DFT results

Calculations on FeMn₃P₂ [Pmc2₁] with r2SCAN yield a mean Bader basin volume V_Bader of Mn of 10.3 Å3, a mean Bader basin volume V_Bader of Fe of 10.7 Å3 and a mean Bader basin volume V_Bader of P of 15.6 Å3. Calculations on CuNiS₄Sn [Imma] with r2SCAN yield a N(EF) of 0.28 per eV per atom. With r2SCAN+U+rVV10, we obtain for Cl₆In₂NaV [Pnnm] a centroid of the occupied Cl 3p PDOS (E_VBM = 0) of -2.49 eV. Calculations on tetragonal tungsten bronze K₂LaNb₅O₁₅ [P4/mbm] with r2SCAN yield a first-neighbor distance r(Nb–O) of 1.89 Å, a first-neighbor distance r(La–O) of 2.64 Å and a first-neighbor distance r(K–O) of 2.81 Å. Calculations on GaZr₂ [P6₃/mmc] with r2SCAN yield a mean atoms-in-molecules (AIM) charge on Zr of 0.79 e and a mean atoms-in-molecules (AIM) charge on Ga of -1.58 e. Calculations on Ni₅Rh₂V [Pbam] with r2SCAN yield a magnetic moment at the V site of -0.58 μB and a magnetic moment at the Rh site of 0.39 μB. With HSE06, we obtain for O₈Se₂Zr [Pnma] a calculated band-gap energy of 4.88 eV. Calculations on NaVSi2O6 [C2/c] with r2SCAN+U yield an elastic stiffness C46 of -3.6 GPa. With r2SCAN, we obtain for In₄LaY₃ [Pmma] a principal EFG component Vzz at the La site of 4.81 ×10²¹ V/m², a La quadrupolar asymmetry parameter ηQ of 0.12, a La NQCC (absolute value) of 23.9 MHz and a highest nuclear quadrupole resonance frequency of lanthanum of 5.12 MHz. With r2SCAN, we obtain for AuNb₄Ta₃ [Pmmm] a first-neighbor distance r(Ta–Nb) of 2.80 Å and a first-neighbor distance r(Nb–Au) of 2.84 Å. With r2SCAN+U+rVV10, we obtain for Br₇Fe₂Tl₂ [Cm] a first-neighbor distance r(Fe–Br) of 2.36 Å and a first-neighbor distance r(Tl–Br) of 3.24 Å. With r2SCAN, we obtain for Fe₂Ge₃Mo [Pmc2₁] a magnetic polarization J of 0.58 T and a spin polarization P at the Fermi energy of -8 %. With r2SCAN shifted to the HSE06 gap, we obtain for Zn2PtO4 [P4322] a photon energy hν at the 1 per micron onset of direct absorption of 3.79 eV, a calculated E_onset − Eg of 0.28 eV, a photon energy hν at the 10 per micron onset of direct absorption of 4.07 eV, an α at 589 nm (direct transitions only) of 0.00 per μm and a limiting efficiency of a 0.5-micrometre-thick solar cell based on the direct absorption spectrum of 0.5 %. With r2SCAN, we obtain for Ga₃Ni₁₂Pt [P4/mmm] a 4p-projected electron count per Ga site in the occupied bands of 2.6 and a band center ε_4p − EF of occupied Ga states of -4.39 eV. With r2SCAN+rVV10 shifted to the HSE06 gap, we obtain for HgI₄SnTl₂ [C2/m] a RI at 589 nm (vibration direction 8° from a) of 3.00, a refractive index (589 nm, nearly ⊥ ab plane) of 3.07 and a refractive index at 589 nm for light polarized along b of 3.18. Calculations on Ba2UMoO6 [Fm-3m] with r2SCAN+U yield a principal EFG component Vzz at the Ba site of 0.01 ×10²¹ V/m², a Ba quadrupolar asymmetry parameter ηQ of 0.00, a Ba NQCC (absolute value) of 0.058 MHz, a highest nuclear quadrupole resonance frequency of barium of 0.029 MHz, a principal EFG component Vzz at the Mo site of -0.036 ×10²¹ V/m² and a Mo quadrupolar asymmetry parameter ηQ of 0.00. Calculations on CoFe₄Rh₃ [P4/mmm] with r2SCAN yield a mean atoms-in-molecules (AIM) charge on Fe of 0.56 e, a mean atoms-in-molecules (AIM) charge on Co of -0.21 e and a mean atoms-in-molecules (AIM) charge on Rh of -0.68 e. With r2SCAN, we obtain for AgS₁₂Ti₆ [C2/m] a heat of formation of -1.42 eV atom⁻¹. With r2SCAN, we obtain for TmRe2 [P63/mmc] a N(EF) of 0.69 per eV per atom. Calculations on CrFe₂Zn [Cmm2] with r2SCAN yield a first-neighbor distance r(Cr–Fe) of 2.47 Å, a Fe–Fe nearest-neighbor distance of 2.47 Å and a Zn–Zn nearest-neighbor distance of 2.47 Å. Calculations on Au₄BiSbSn₂ [I4/mmm] with r2SCAN yield a Drude plasma energy ħΩ_p of 8.66 eV, an rms band velocity at the Fermi level of 12.3 ×10⁵ m/s, a product of electrical resistivity ρ and carrier mean free path λ of 8.49 ×10⁻¹⁶ Ω m², a smallest principal plasma frequency of 7.90 eV, a max. plasma freq. of 9.01 eV and a ρλ product along the best axis of 7.94 ×10⁻¹⁶ Ω m². With r2SCAN, we obtain for LaO₂SbSe [Cmcm] a mean atoms-in-molecules (AIM) charge on La of 2.04 e, a mean atoms-in-molecules (AIM) charge on Sb of 1.84 e, a mean atoms-in-molecules (AIM) charge on O of -1.33 e and a mean atoms-in-molecules (AIM) charge on Se of -1.22 e. Calculations on Sc2Pd3Zn2 [C2/m] with r2SCAN yield a principal EFG component Vzz at the Sc site of 3.30 ×10²¹ V/m², a Sc quadrupolar asymmetry parameter ηQ of 0.25, a Sc NQCC (absolute value) of 17.5 MHz, a highest nuclear quadrupole resonance frequency of scandium of 3.74 MHz, a principal EFG component Vzz at the Zn site of -4.89 ×10²¹ V/m² and a Zn quadrupolar asymmetry parameter ηQ of 0.82. Calculations on AuF₃ [R-3c] with r2SCAN yield a principal EFG component Vzz at the F site of 27.5 ×10²¹ V/m² and a F quadrupolar asymmetry parameter ηQ of 0.05. With r2SCAN, we obtain for Ti3Bi [P21/m] a mean Bader basin volume V_Bader of Ti of 15.3 Å3 and a mean Bader basin volume V_Bader of Bi of 29.7 Å3. Calculations on Na2CuAlP2 [Ibam] with r2SCAN yield an effective mass of electrons of 0.69 mₑ. Calculations on Rh₅ScSi₂Y₂ [P4/mbm] with r2SCAN yield a 3p-projected electron count per Si site in the occupied bands of 2.7 and a band center ε_3p − EF of occupied Si states of -4.52 eV. Calculations on K2LiPSe4 [Fddd] with r2SCAN+rVV10 yield an effective mass of electrons of 1.40 mₑ. With r2SCAN+rVV10, we obtain for C₄H₁₃N₃NiO₆V₂ [P-1] a mean atoms-in-molecules (AIM) charge on N of -1.12 e, a mean atoms-in-molecules (AIM) charge on H of 0.19 e, a mean atoms-in-molecules (AIM) charge on Ni of 1.27 e, a mean atoms-in-molecules (AIM) charge on V of 2.24 e, a mean atoms-in-molecules (AIM) charge on C of 0.33 e and a mean atoms-in-molecules (AIM) charge on O of -1.02 e. With r2SCAN+U, we obtain for FeInTeO6 [P42nm] an in-plane (ab) electron effective mass of 1.8 mₑ and a conduction-band effective mass along c of 1.3 mₑ. Calculations on HfMgPd₆ [P4/mmm] with r2SCAN yield a R(450 nm) of 69 %, a R(550 nm) of 59 %, a R(633 nm) of 52 % and a R(650 nm) of 50 %. Calculations on Hf3Ga [Pm-3m] with r2SCAN yield an imaginary part of the interband dielectric function at 0.5 eV of 55, an imaginary part of the interband dielectric function at 0.75 eV of 54, an imaginary part of the interband dielectric function at 1 eV of 55, an imaginary part of the interband dielectric function at 1.25 eV of 42, an imaginary part of the interband dielectric function at 1.5 eV of 35 and an imaginary part of the interband dielectric function at 2 eV of 33.